First-principles data

- a single Zn adatom at a close-packed step of fcc Co(100): transition-state theory on r2SCAN+rVV10 with RPBE's prefactor (remark: this method missed its lab check on barriers; the prefactor is assumed, and may be tenfold off) k$_{ex}$,down per path (T = 25 °C) 0.38 s⁻¹, k$_{ex}$,down per path (T = 100 °C) 150 s⁻¹, k$_{ex}$,down per path (T = 250 °C) 140000 s⁻¹, k$_{ex}$,down per path (T = 400 °C) 6.1e+06 s⁻¹
- Sb2Te3 (R-3m), tetradymite structure, in tension along [10-10], other stresses relaxed: HSE06 on r2SCAN+rVV10 geometries (remark: the same calculation in r2SCAN+rVV10 missed its lab check; a rough estimate, from a coarse k-mesh; in r2SCAN+rVV10 an instability sets in before the peak) theoretical tensile strength evaluated at the r2SCAN+rVV10 peak strain 6.36 GPa
- gallium zinc oxide (amorphous, 1 Ga per 1 Zn), O atom (bonded to 2 Ga and 1 Zn; 3.14 Å from the defect) at an O vacancy (charge 0; the missing O was bonded to 2 Ga and 1 Zn; nearest metals Ga at 1.4 Å, Zn at 1.9 Å, Ga at 2.0 Å, Ga at 3.3 Å and Ga at 3.4 Å): DFT-r2SCAN (remark: such values missed their lab check; a learned potential made the glass) ¹⁷O C_Q 4.96 MHz, quadrupolar asymmetry 0.39
- interstitial phosphorus impurity just beneath the (100) face of rhodium, 1.7 P atoms/nm², lowest-energy site 2.15–4.3 Å below the surface: r2SCAN+rVV10 on rescaled rev-vdW-DF2 geometries (remark: the same calculation in rev-vdW-DF2 missed its lab check on pure metals; a host atom moved far off its site) ΔE$_{abs}$ for PH$_{3}$(g) → P(abs) + 3/2 H$_{2}$(g) (negative if exothermic) 0.04 eV, relative energy vs. surface P 3.15 eV
- 4H-SiC, vanadium dopant on a Si site complexed with a S dopant on a C site, 4H polytype, charge +1, spin 1, on the quasi-cubic site of C and the quasi-cubic site of Si, about C3v symmetry, nucleus: S with 3 Si at 2.18 Å and 1 V at 2.31 Å, part of the defect, 2.31 Å from the atom with the most spin: DD-PBE0 on HSE06 geometries (remark: the isotropic part lacks core polarization) ³³S hfcc a$_{iso}$ -10.3 MHz, uniaxial hyperfine constant (A∥ − a)/2 of sulfur-33 -0.31 MHz
- wurtzite ZnO, Ce dopant on a Zn site, N$_{defect}$ = 1e20 cm^-3, charge state +2, free-carrier scattering omitted: HSE06 (partly with r2SCAN force constants) + T-matrix and Boltzmann transport (remark: the same calculation in r2SCAN missed its lab check on dopants that give free carriers) ⟨τ$_{ph}$-def⁻¹⟩ at 1.5 THz (mass difference only) 1.8 ns⁻¹, ⟨τ$_{ph}$-def⁻¹⟩ at 2 THz (mass difference only) 10 ns⁻¹, ⟨τ$_{ph}$-def⁻¹⟩ at 3 THz (mass difference only) 36 ns⁻¹, ⟨τ$_{ph}$-def⁻¹⟩ at 4 THz (mass difference only) 24 ns⁻¹
- α-cristobalite SiO2(101) with 4.9 NH2 per nm², O atom (bonded to N and Si of the surface) of reacted atomic O (turned into H2NO (with NH2 from the slab, on Si)), coverage 0.61 per nm²: r2SCAN ΔSCF on r2SCAN+rVV10 geometries (remark: its lab check passed, but had no case like this; one of several forms of this termination; the surface is metastable, as it has a lower form; other products may be lower) O 1s core ionization energy (relative to the vacuum level of the surface with no adsorbate, calibrated using one experimental peak) 537.13 eV, ΔE$_{B}$(O 1s) relative to the substrate line 0.78 eV, O 1s core-level shift excluding final-state screening, relative to the same line of the substrate 0.70 eV, core-hole screening contribution to the O 1s BE shift relative to the substrate signal 0.08 eV
- unmodified aluminum (111), ordered monolayer of the thiol C11H24S (R-SH → RS* + ½ H2, R = undecyl), 3.63 molecules/nm², 1 per cell: rev-vdW-DF2 (remark: not checked against measurements; a thicker slab binds a little more weakly) reaction energy per molecule relative to the uncoated surface and gas-phase molecules (negative = favorable) -2.12 eV, monolayer formation energy per unit area from the uncoated surface and the gas (negative if favourable) -7.7 eV/nm²
- Al$_{7}$BN$_{8}$ (Cm), Pt dopant on a B site, chemically ordered alloy: DD-RSH-CAM (remark: a charge may not be stable) highest stable defect charge state 3 e
- gaseous GaBr3(PMe3), name: tribromo(trimethylphosphine)gallium: G0W0@ωB97X-D3(BJ)//ωB97X-D3(BJ) (remark: not checked against measurements) binding energy of occupied level 8 counted down from the HOMO, degenerate levels counted once 14.9 eV, binding energy of occupied level 9 counted down from the HOMO, degenerate levels counted once 15.5 eV, binding energy of occupied level 10 counted down from the HOMO, degenerate levels counted once 16.1 eV, binding energy of occupied level 11 counted down from the HOMO, degenerate levels counted once 16.6 eV, binding energy of occupied level 12 counted down from the HOMO, degenerate levels counted once 19.2 eV, binding energy of occupied level 13 counted down from the HOMO, degenerate levels counted once 23.0 eV
- amorphous In-Ga-Zn-O (In:Ga:Zn = 1:4:1), Ga atom (bonded to 4 O; 3.84 Å from the defect) at an O vacancy (charge 0; the missing O was bonded to 2 Ga and 1 Zn; nearest metals Zn at 1.3 Å, Ga at 1.5 Å, Ga at 2.9 Å, Ga at 3.2 Å and Ga at 3.3 Å): DFT-r2SCAN (remark: such values missed their lab check; a learned potential made the glass; the sign means little, as η is near 1) NQCC C_Q for Ga-71 12.0 MHz, quadrupolar asymmetry 0.98
- zinc-blende GaSb (F-43m), Er on Ga's site, neutral, Er relaxed off the site, like an interstitial beside a vacancy: r2SCAN + T-matrix (remark: not checked against measurements) lowest phonon scattering resonance frequency (sharp or broad) from phase-shift analysis 1.1 THz
- Si$_{0.5}$Ge$_{0.5}$(100)-(2×1), with one F on each dimer atom, etch step (*Ge)GeF3 + HF(g) → *GeH + GeF4(g) (HF breaking the last Ge-Ge back bond; once the site has reacted with 2 F2), A = 1.22 nm² per surface cell: RPBE//r2SCAN+rVV10 (remark: not checked against measurements; one random arrangement of the alloy) adsorption energy before reaction (negative if bound) -0.02 eV, reaction energy at infinite separation of both reactants and products -0.38 eV, ΔE from separated reactants to adsorbed products, prior to desorption 0.01 eV, energy of the desorbed gaseous product relative to its adsorbed state -0.39 eV
- amorphous As2Se3, reaction Se-Se + H2O → Se-OH + H-Se of one molecule with one Se-Se bond, lowest found in a search over such bonds: rev-vdW-DF2 on r2SCAN+rVV10 geometries (remark: barely checked against measurements; a learned potential made the glass; probably about 0.2 eV too low, to judge by coupled cluster on molecules) transition-state energy relative to the gas-phase molecule and pristine glass 1.08 eV
- third intermediate in the aqueous cleavage of the Si-O bond of SiF3-OHf(OH)3 (a cluster model of a silicate of Hf) by water, 3 further explicit waters, in pure water, associative path; at this point: adduct: B3LYP-D4/C-PCM length of the Si–O bond to the leaving group 1.810 Å
- RhSi (Pnma), solute Ge atoms, chemical potentials bounded by the elemental phases or spontaneous vacancy formation, competing compounds not considered: optB86b-vdW on r2SCAN geometries (remark: not checked against measurements) Rh-rich equilibrium activation enthalpy of interstitial diffusion, with its most stable site as the zero of energy 4.73 eV, Si-rich equilibrium activation enthalpy of interstitial diffusion, with its most stable site as the zero of energy 3.17 eV